[r2SCAN] SmPtP in P-6m2: states at the Fermi level = 0.43 per eV per atom
[r²SCAN+rVV10] Fr₂NaYbI₆ in Fm3̄m: states at the Fermi level = 0.69 per eV per atom
[r2SCAN] CaIr₃Si₂ in Imma: states at the Fermi level = 0.30 per eV per atom
[r2SCAN] ScFeRh2 in Fm-3m: states at the Fermi level = 0.45 per eV per atom
[r2SCAN] Sr₂Pt₄GeAs₃ in P4̄m2: states at the Fermi level = 0.53 per eV per atom
[r2SCAN] La2FeSi2 in C2/m: states at the Fermi level = 0.52 per eV per atom
[r2SCAN] Fe₃Ir in R3̄m: states at the Fermi level = 0.39 per eV per atom
[r²SCAN+rVV10] Rb₂Np₂S₅ in Cmce: states at the Fermi level = 0.035 per eV per atom
[r2SCAN] La₂MgPt₄Sn₃ in P4̄m2: states at the Fermi level = 0.48 per eV per atom
[r2SCAN] La2MgPd in P4/mmm: states at the Fermi level = 0.81 per eV per atom
[r2SCAN] Mg6ZnSn in Amm2: states at the Fermi level = 0.36 per eV per atom
[r2SCAN] Sc₅In₂Si in I4/mcm: states at the Fermi level = 0.86 per eV per atom
[r2SCAN] NiSb₂ in Pnnm: states at the Fermi level = 0.42 per eV per atom
[r2SCAN] NbFeP₂ in Pnma: states at the Fermi level = 0.45 per eV per atom
[r2SCAN] Pt₁₂AgZn₃ in P4/mmm: states at the Fermi level = 0.80 per eV per atom
[r2SCAN] Zr4N5 in C2/m: states at the Fermi level = 0.22 per eV per atom
[r2SCAN] Ta₂RuSi₂ in P4/mbm: states at the Fermi level = 0.15 per eV per atom
[r2SCAN] YPd₂In₂ in P2₁/m: states at the Fermi level = 0.35 per eV per atom
[r2SCAN] BaRhGa₂ in Cmcm: states at the Fermi level = 0.51 per eV per atom
[r²SCAN+U] Ca2NiPtO6 in P21/c: states at the Fermi level = 0.42 per eV per atom
[r²SCAN+rVV10] Sr6SbSe4 in Cmcm: states at the Fermi level = 0.020 per eV per atom
[r2SCAN] Ba₃Al₂Si₄ in C2/m: states at the Fermi level = 0.053 per eV per atom
[r2SCAN] BaRh in Cmcm: states at the Fermi level = 0.62 per eV per atom
[r2SCAN] Sc3PtGa3Ge2 in P-62m: states at the Fermi level = 0.51 per eV per atom